Computed values

TaWSi4 (Cmmm), neutral Si-on-W antisite, 36-atom cell, from the pure elements; GGA-PBE (remark: doubtful: it includes the strain energy of another functional's geometry); defect formation energy 3.85 eV
NbSSe (P-6m2), I(Se) defect, 1-in-8 replacement; PBE+D3(BJ); substitution energy -0.28 eV
SrZn2AsSb (P3m1), (11-20)-oriented surface, 4.3 Å thick layer; MACE-MPA-0 (machine-learned potential); surface energy 0.46 J/m²
β-GaS (P63/mmc), sheet, 2 layers; PBE+D3(BJ); electron affinity 3.84 eV
alpha-quartz BeF2 (P3_121), (0001)-oriented surface, 10.6 Å thick layer; r²SCAN; electron affinity 2.20 eV
Ga2Al3PAs4 (I-4m2); PET-MAD-S 1.6 (machine-learned potential); lowest optical phonon at the zone centre (negative if imaginary) 63.63 cm⁻¹
CdHg3Te4 (P-43m); HSE (remark: doubtful: it includes the strain energy of another functional's geometry); energy of mixing from CdTe and HgTe in the F-43m structure 7.552 meV/atom
InAl3O6 (R3), V(In)^× defect, 40-atom host supercell; HSEsol; calculated widest gap near the Fermi level 3.542 eV; calculated gap between filled and empty levels 0.796 eV; net spin moment of the cell 3 μB; largest spin moment on one atom 0.626 μB
Zr3Ta3Al2C4 (P-3m1), N(C) defect (site 2 of 2), 8.33% N substitution; GGA-PBEsol; density of states within about 0.4 eV of the Fermi level 0.317 states/eV per atom
BiSbTe3, Bi(Te)^× defect (next to 2 Bi and 1 Sb) in a sheet, vs. pure elements, 20 atoms/cell; GGA-PBEsol; defect formation energy 1.03 eV
CdO (Fm-3m), Cr substituting for Cd, 6.25% Cr; GGA-PBEsol (remark: doubtful: the moment doesn't fit the electron count, so bands are partly filled on this k-mesh); net spin moment of the cell 3.037 μB; largest spin moment on one atom 2.704 μB
Ga3PAsSb (P3m1), neutral Ga-on-As antisite, 24-atom cell; LDA; density of states within about 0.4 eV of the Fermi level 0.209 states/eV per atom